According to PBE0-D3(BJ)/SMD//B3LYP-D4, the aqueous reaction H2O2 + Zr(OH)3(OSi(OH)3) → Zr(OH)3(OOH) + Si(OH)4 (undissociated molecules at 1 mol/L in pure water, no explicit solvent) (remark: checked against only a few measurements) has a ΔG of reaction (25 °C) of 12.4 kJ mol⁻¹.
According to r²SCAN-D4/SMD//B3LYP-D4, the aqueous reaction Si(CH3)2(OCH2CH3)(CH2OC(O)(C(CH3)(=CH2))) + H2O → Si(OH)(CH3)2(CH2OC(O)(C(CH3)(=CH2))) + CH3CH2OH (undissociated species, c = 1 mol/L, pure H2O as implicit solvent only) (remark: checked against only a few measurements) has a ΔG of reaction (25 °C) of -11.4 kJ mol⁻¹.
According to PBE0-D3(BJ)/SMD//B3LYP-D4, the reaction H3PO4 + Si(OH)2(OSiH3)2 → Si(OH)2(OSiH3)(OP(O)(OH)2) + SiH3(OH) in aqueous solution (undissociated species, c = 1 mol/L, pure H2O as implicit solvent only) (remark: checked against only a few measurements) has a ΔG of reaction (25 °C) of 14.1 kJ mol⁻¹.
At the ωB97M-V/C-PCM//B3LYP-D4 level, the aqueous reaction with reactants HF and Ga(OH)2(PH2)(H2O) and products PH3 and GaF(OH)2(H2O) (undissociated species, c = 1 mol/L, pure H2O as implicit solvent only) (remark: checked against only a few measurements) shows a ΔG of reaction (25 °C) of -59.9 kJ mol⁻¹.